{"formula": "Cs2GeI4", "sg": "Fmm2", "xc": "DD-r2SCANH with spin-orbit coupling", "calculated bandgap [eV]": 1.63}
{"formula": "ErS₂ (erbium sulfide)", "sg": "I4/mmm", "xc": "DFT-r2SCAN", "remark": "4f moments left out", "magnetic moment [μB per atom]": 0.00}